First-principles data

## yttrium zinc aluminum phosphide YZn₄Al₄P₈ (No. 156)
r2SCAN results
density: 3.47 g/cm³
energy relative to competing phases: 28 meV atom⁻¹
cohesive energy Ec: 3.69 eV/atom
N(EF): 0.14 per eV per atom

## LiCu (R-3m)
optB86b-vdW results
density: 4.66 g/cm³
energy relative to competing phases: 55 meV atom⁻¹
N(EF): 0.33 per eV per atom

## Sr-Hg compound SrHg₂ (No. 74)
r2SCAN results
density: 9.51 g/cm³
energy relative to competing phases: -56 meV atom⁻¹
N(EF): 0.62 per eV per atom

## Pr₃Ga₅O₁₂ garnet
PBEsol results
density: 6.45 g/cm³
experimental value: density 6.4 g/cm³ (garnet)

## barium nickel silicide Ba₂NiSi₃ (No. 189)
r2SCAN results
density: 4.73 g/cm³
energy relative to competing phases: 3 meV atom⁻¹
cohesive energy Ec: 4.34 eV/atom
N(EF): 0.43 per eV per atom

## Ba3SrIr2 (P-3m1)
r2SCAN results
density: 5.66 g/cm³
energy relative to competing phases: 156 meV atom⁻¹
cohesive energy Ec: 3.81 eV/atom
N(EF): 0.67 per eV per atom

## LaGeAsO6 (P312)
r2SCAN results
density: 5.74 g/cm³
energy relative to competing phases: 47 meV atom⁻¹
cohesive energy Ec: 5.38 eV/atom

## Na₂Ba₃Po₂F₄ (No. 139)
r2SCAN+rVV10 results
density: 5.58 g/cm³
energy relative to competing phases: 38 meV atom⁻¹
cohesive energy Ec: 4.47 eV/atom

## NaPaO3 (R3c)
r2SCAN+rVV10 results
density: 6.89 g/cm³
energy relative to competing phases: 26 meV atom⁻¹
cohesive energy Ec: 6.63 eV/atom

## vacancy-ordered double perovskite Cs2PtCl6 (Fm-3m)
r2SCAN+rVV10 results
density: 4.29 g/cm³
energy relative to competing phases: -194 meV atom⁻¹
cohesive energy Ec: 3.32 eV/atom
experimental value: density 4.197 g/cm³

## Mg-Pd-Cu compound Mg₆PdCu₂ (No. 139)
r2SCAN results
density: 3.97 g/cm³
energy relative to competing phases: 45 meV atom⁻¹
cohesive energy Ec: 2.66 eV/atom
N(EF): 0.28 per eV per atom

## LaAuAl3 (I4mm)
r2SCAN results
density: 6.63 g/cm³
N(EF): 0.24 per eV per atom

## In2S3 (Ia-3)
r2SCAN+rVV10 results
density: 4.74 g/cm³
energy relative to competing phases: 49 meV atom⁻¹
cohesive energy Ec: 3.63 eV/atom
experimental value: In2S3 (I41/amd): cohesive energy 3.45 eV per atom (heats of formation); In2S3 (β, I41/amd): density 4.61 g/cm³

## yttrium telluride YTe (No. 129)
r2SCAN results
density: 6.15 g/cm³
energy relative to competing phases: 26 meV atom⁻¹
cohesive energy Ec: 4.72 eV/atom
N(EF): 0.49 per eV per atom

## potassium magnesium tin sulfide K₂MgSnS₄ (No. 10)
r2SCAN results
density: 3.12 g/cm³
energy relative to competing phases: 35 meV atom⁻¹
cohesive energy Ec: 3.52 eV/atom

## silver telluride Ag₂Te (No. 14)
HSE06 results
density: 7.44 g/cm³
energy relative to competing phases: 17 meV atom⁻¹
experimental value: density 8.402 g/cm³ (hessite, calculated from X-ray cell)